crystal; symmetry; case; functional; result
AcThO₂N; P3̄m1, No. 164; -; HSE06; calculated band-gap energy 3.2 eV
CaSi₂S₅(001) slab; Cmce, No. 64; -; r2SCAN; IP 6.6 eV
Ag₂BiCu₄O₈; I4/mmm, No. 139; -; r2SCAN; atomic volume 14 Å3/atom
NaHf₅Zr₄Al₆C₁₂Bi₂; P3̄m1, No. 164; -; r2SCAN; magnetization M 0.0 μB/atom
Pd3Ag; Pm-3m; interstitial B; r2SCAN; "binding energy for single-B insertion 1.57 eV; partial atomic volume of a single added B atom 7.8 Å^3; ΔM_tot of the cell on adding one B atom -2.61 Bohr magnetons"
Zr₇C₄O₂N₂; P3̄m1, No. 164; -; r2SCAN; enthalpy of formation -1.8 eV per atom
Ti₅Nb₄Pt₆B₁₈; P3̄m1, No. 164; -; r2SCAN; "theoretical density 9.69 g/cm3; energy relative to competing phases 65 meV/atom; atomization energy per atom 6.69 eV per atom"
TlBa₂NbO₆; Fm3̄m, No. 225; -; HSE06; calculated band-gap energy 3.8 eV
Ti₄WC₅; P6₃/mmc, No. 194; copper dissolved at low concentration; r2SCAN; "ΔH_sol(Cu) 3.33 eV; heat of solution of copper at its solubility limit 3.33 eV; misfit volume of Cu 9.1 Å^3; ΔH_sol(saturation) − ΔH_sol(elemental reference) 0.00 eV"
CaBe2N2; I4/mcm; neutral N vacancy; r2SCAN; vacancy-induced change in total magnetic moment 1 Bohr magnetons
SnTa2O6; C2; (10-1) surface; r2SCAN; surface energy σ 0.5 J m-2
NaPb2BiSe4; C2/m; -; r2SCAN+rVV10; atomic volume 28 Å3/atom
Pd₃CdB; Pm3̄m, No. 221; -; r2SCAN; "theoretical density 10.04 g/cm3; atomization energy per atom 4.24 eV per atom; total DOS at the Fermi energy 0.585 per eV per atom"
Y₄Sc₃S₈; I4/mmm, No. 139; -; PBEsol; magnetization M 0.0 μB/atom
Na₂Ta₅N₈(001) slab; P2/m, No. 10; -; r2SCAN; surface energy σ 0.9 J m-2
Hf₄Zr₃SbO₁₆; P1, No. 1; -; r2SCAN; magnetization M 0.0 μB/atom
Mg4Te2SeS; I-42m; N on Te's site; the study of a defect (r2SCAN+rVV10, against HSE06's band edges, with one trapped carrier's self-interaction removed); formation energy of the defect with the Fermi level at mid-gap, under growth conditions that favour it 1.48 eV
NiGe(OH)₆; P1̄, No. 2; V_O⁰; r2SCAN+U; vacancy-induced change in total magnetic moment 0.00 Bohr magnetons
CuAlSiTe₄; Pc, No. 7; -; r2SCAN+rVV10; "modulus of rigidity (G) 23 GPa; modulus of elasticity 58 GPa"
ZnGeO₃(010) slab; C2/c, No. 15; -; r2SCAN; surface energy σ 0.7 J m-2
cubic SrTiO₃(110) slab; Pm3̄m, No. 221; -; r2SCAN+rVV10; surface energy σ 1.5 J m-2
Ca₇MgCd₂O₁₀; Cm, No. 8; -; r2SCAN; enthalpy of formation -2.8 eV per atom
Cs₂Cu₃Au₃S₄; P3̄m1, No. 164; -; r2SCAN+rVV10; "modulus of rigidity (G) 9 GPa; modulus of elasticity 22 GPa"
GaS; P4₂/m, No. 84; -; r2SCAN+rVV10; "hole effective mass in the lightest direction 4.64 mₑ; absolute VBM offset between spin channels 0.00 eV; splitting between the top two valence bands at the VBM 0.41 eV"